First-principles data

Compound & Symmetry & System & Functional & Density of states within about 0.2 eV of the Fermi level [states/eV per atom] \\
\hline
BaGe$_{2}$NiRu(1 0 0) slab & I$\bar{4}$m2, No. 119 & 6.1 Å slab & HSE03 & 0.325 \\